Simulation summary

* 4H-SiC, migration of the nitrogen interstitial, path: the lowest for long-range travel within one plane, charge 0: r²SCAN (remark: a rival form or path lies close; the supercell may bias an open shell's anisotropy; not checked against measurements) lowest principal value of the saddle's elastic dipole less the ground state's orientation average (positive if it expands the crystal) -8.8 eV, middle principal value of the saddle's elastic dipole less the ground state's orientation average (positive if it expands the crystal) -7.4 eV, highest principal value of the saddle's elastic dipole less the ground state's orientation average (positive if it expands the crystal) 12.5 eV